Relaxed structures from a DFT study of F on O's site next to Mg on Al's site in Al2O3 (C2/m)

They can include metastable forms and reference structures, such as a clean host or a free molecule. Learned potentials proposed many of the starting structures, and made any amorphous part.

A periodic cell (Al75FMgO113, charge -2), relaxed in HSEsol:
190
Lattice="1.3619 11.5756 -5.4215 -10.3569 5.7878 -5.4215 3.1357 7.2347 10.8429" pbc="T T T"
Al -8.35 14.472 -9.245
Al -8.341 17.372 -9.242
O -7.933 11.574 -7.528
O -7.946 14.471 -7.535
O -7.939 17.367 -7.537
Al -5.226 13.038 -7.023
Al -5.163 15.923 -7.033
O -4.246 14.473 -6.744
O -4.346 11.653 -6.574
Al -8.201 10.111 -6.417
Al -8.269 13.019 -6.404
Al -2.409 14.457 -6.408
Al -8.26 15.918 -6.41
Al -2.512 11.583 -6.344
O -6.405 10.126 -5.783
O -6.484 13.059 -5.766
O -6.444 15.92 -5.783
O -6.427 18.798 -5.8
O -0.615 11.646 -5.711
O -8.418 8.675 -5.072
O -8.418 11.572 -5.059
O -8.435 14.485 -5.053
O -2.557 15.915 -5.067
O -2.559 10.217 -4.982
O -2.581 13.067 -5.041
Al -6.582 8.685 -4.483
Al -6.588 11.551 -4.466
Al -6.554 20.219 -4.466
Al -6.604 5.801 -4.446
Al -0.753 10.12 -4.405
Al -0.741 13.013 -4.428
Al -6.619 14.46 -4.43
Al -6.592 17.349 -4.437
O -4.742 8.674 -4.131
O 1.079 10.141 -4.06
O 1.091 13.038 -4.089
O -4.789 14.466 -4.101
O -4.761 17.344 -4.114
O -4.794 11.575 -4.029
Al -3.834 7.213 -3.814
Al -3.841 10.134 -3.785
Al -3.857 13.02 -3.806
Al -3.836 15.899 -3.823
O -6.751 21.616 -3.385
O -6.93 4.348 -3.305
O -6.908 7.247 -3.31
O -6.923 10.115 -3.318
O -1.055 11.59 -3.263
O -6.939 13.012 -3.312
O -1.054 14.477 -3.307
O -6.923 15.911 -3.305
O -6.882 18.783 -3.322
O -1.095 8.677 -3.246
O -3.447 4.329 -2.118
O -3.451 7.228 -2.108
O -3.442 10.122 -2.09
O -3.438 13.022 -2.113
O -3.442 15.913 -2.126
O -3.445 18.812 -2.117
Al -0.631 5.757 -1.591
Al -6.506 7.239 -1.621
Al -0.659 8.676 -1.575
Al -6.515 10.131 -1.628
Al -0.656 11.579 -1.581
Al -6.518 13.019 -1.622
Al -0.656 14.474 -1.609
Al -6.511 15.927 -1.61
Al -0.652 17.372 -1.617
Al -6.524 18.838 -1.609
Al -6.597 21.777 -1.616
O 0.297 4.308 -1.307
O -5.584 5.788 -1.316
O 0.271 7.225 -1.292
O -5.578 8.686 -1.332
O 0.271 10.128 -1.29
O -5.582 11.576 -1.325
O 0.278 13.03 -1.31
O -5.582 14.47 -1.339
O 0.281 15.923 -1.331
O -5.582 17.376 -1.328
O -5.608 20.292 -1.323
Al -3.753 5.778 -0.991
Al -3.758 8.677 -0.976
Al -3.762 11.576 -0.976
Al 2.105 13.026 -0.995
Al -3.755 14.466 -0.991
Al -3.756 17.367 -0.994
Al -3.792 20.273 -0.995
O -1.941 2.903 -0.37
O -1.931 5.777 -0.363
O -7.8 10.132 -0.406
O -7.807 13.021 -0.402
O -1.947 14.465 -0.38
O -1.939 17.365 -0.387
O -1.942 8.674 -0.339
O -1.946 11.57 -0.349
O 1.958 14.454 0.341
O -3.906 15.929 0.347
O -3.903 7.216 0.359
O -3.919 10.122 0.372
O 1.942 11.575 0.364
O -3.919 13.021 0.353
O -3.92 18.807 0.356
O -3.92 21.701 0.367
Al -2.092 4.332 0.975
Al -2.095 7.231 0.991
Al -2.113 10.132 1.006
Al -7.945 11.569 0.993
Al -2.106 13.026 0.999
Al -2.101 15.909 0.987
Al -2.109 18.824 0.978
O -0.273 15.862 1.25
O -0.284 18.856 1.225
O -0.268 4.346 1.32
O -0.271 7.23 1.323
O -6.084 8.641 1.264
O -0.284 10.128 1.325
O -6.107 11.577 1.282
O -0.279 13.003 1.293
O -6.089 14.489 1.27
O -6.112 17.358 1.316
O -6.12 20.239 1.37
Al 0.673 2.9 1.598
Al 0.671 5.787 1.613
Al -5.179 7.208 1.604
Al 0.649 8.684 1.614
Al -5.22 10.115 1.608
Al 0.659 11.571 1.612
Al -5.201 13.026 1.608
Al 0.677 14.438 1.59
Al -5.173 15.92 1.604
Al 0.549 17.364 1.597
Al -5.185 18.804 1.617
O -2.421 5.783 2.108
O -2.42 8.676 2.124
O -2.422 11.58 2.123
O -2.431 14.462 2.099
O -2.352 17.379 2.098
O -2.436 20.267 2.111
O 1.133 14.38 3.249
O 1.06 2.895 3.298
O 1.037 5.792 3.32
O 1.043 8.691 3.308
O -4.786 10.12 3.295
O 1.045 11.563 3.31
O -4.78 13.016 3.296
O -4.81 15.893 3.302
O 0.299 17.391 3.316
O 1.027 20.223 3.311
F 2.561 17.322 3.403
Al -2.031 8.704 3.826
Al -2.021 11.64 3.822
Al -1.993 14.646 3.825
Al -1.741 17.239 3.782
O -1.088 7.25 4.084
O -1.107 10.161 4.108
O -6.883 11.575 4.132
O -1.099 13.094 4.098
O -6.977 14.4 4.1
Al 0.745 4.335 4.442
Al 0.737 7.244 4.446
Al 0.725 10.136 4.442
Al -5.117 11.575 4.426
Al 0.738 13.037 4.434
Al -5.141 14.443 4.427
Mg 0.754 15.884 4.479
O -3.321 8.692 5.055
O 2.566 10.127 5.052
O -3.305 11.577 5.066
O 2.572 12.985 5.072
O -3.317 14.451 5.072
O 2.65 15.852 5.227
O 0.564 5.784 5.838
O 0.581 8.694 5.777
O 0.578 11.552 5.785
O -5.28 13.024 5.792
O 0.59 14.354 5.841
Al 2.437 8.709 6.379
Al -3.472 10.136 6.406
Al 2.41 11.583 6.409
Al 2.402 14.47 6.438
O -1.641 10.129 6.744
O -1.65 13.009 6.755
Al -0.7 8.686 7.024
Al -0.703 11.573 7.023
O 2.2 7.307 7.457
O 2.099 10.135 7.533
O 2.106 13.002 7.561
Al 2.377 7.137 9.211
Al 2.498 10.086 9.238
